{"formula": "tungsten dioxydichloride", "case": "2D sheet", "xc": "HISS", "VBM depth below vacuum [eV]": 9.6}
{"formula": "monoclinic W₂S₃Se", "sg": "No. 8", "case": "2D sheet, layer count 2", "xc": "LDA", "remark": "doubtful", "VBM depth below vacuum [eV]": 5.8}
{"formula": "PtSe2Br2", "sg": "C2/m", "case": "sheet, 3 layers", "xc": "optB88-vdW", "VBM depth below vacuum [eV]": 6.2}
{"formula": "rhombohedral InAsF₆(11-20) slab", "sg": "No. 148", "case": "3.8 Å thick layer", "xc": "HSE06", "VBM depth below vacuum [eV]": 8.7}
{"formula": "MgCd4O5", "sg": "I-4", "case": "(100) surface, 11.8 Å film", "xc": "HSE06", "VBM depth below vacuum [eV]": 6.4}
{"formula": "BaCdAsF", "sg": "P4/nmm", "case": "(100) surface, 13.1 Å film", "xc": "HSE06", "VBM depth below vacuum [eV]": 3.9}
{"formula": "trigonal Ga₃InN₂As₂(11-20) slab", "sg": "No. 156", "case": "5.4 Å thick layer", "xc": "HSE06", "VBM depth below vacuum [eV]": 5.5}
{"formula": "monoclinic Ga₂I₃(100) slab", "sg": "No. 14", "case": "12.8 Å thick layer", "xc": "HSE06", "VBM depth below vacuum [eV]": 6.1}